Task: estimate the r2SCAN meta-GGA result for a chalcopyrite MgSnAs₂(211) slab.
Answer: surface energy σ 0.74 J/m²

Q: What does r2SCAN meta-GGA give for a hexagonal TmNi₃Ga₂(21-31) slab [#191] (without spin polarization)?
A: The surface energy σ is 1.70 J/m².